Simulation summary

[transition-state theory on rev-vdW-DF2//r2SCAN+rVV10] clean Cu(111), reaction [C4H9S]* + Co(CO)3(NO) → [C4H9S]Co(CO)2(NO)* + CO at a full inhibitor layer of butanethiol (bound by BuSH → C4H9S* + ½ H2; 6.1 per nm²), less one molecule per cell,, 1.48 nm² cell, gas at 10 Pa (remark: not checked against measurements; the top may be a constrained point on the way into the layer; with estimated vibrations): Arrhenius E_a of the reaction from the adsorbed state at 250 °C = 1.42 eV, log10 of the rate constant from the adsorbed state in s⁻¹ at 250 °C = -1.1, common logarithm of the rate coefficient for the reverse process (per second) at 250 °C = 12.7, log10 of the reactive uptake coefficient at 250 °C = -15.0
[transition-state theory on rev-vdW-DF2//r2SCAN+rVV10] amorphous SiO2 with 4.1 OH per nm², reaction C8H18O3P* + H2 → OctPO3H2 + H* at a full inhibitor layer of octylphosphonic acid (bound by OctPO3H2 + OH* → PC8H18O3* + H2O; 4.1 per nm²), 1.45 nm² cell, gas at 10 Pa (remark: r2SCAN+rVV10 missed its lab check on layers' densities and losses; one patch of a glass that a learned potential made; the reference surface relaxed to a lower form; the slab has a lower form): Arrhenius E_a of the reaction from the adsorbed state at 250 °C = 1.47 eV, log10 of the rate constant from the adsorbed state in s⁻¹ at 250 °C = -2.7, common logarithm of the rate coefficient for the reverse process (per second) at 250 °C = 6.2, Arrhenius activation energy for product desorption into the gas phase at 250 °C = 1.19 eV, decadic logarithm of the rate constant for release of the gaseous product from the surface in s⁻¹ at 250 °C = 10.1, log10 of the reactive uptake coefficient at 250 °C = -16.5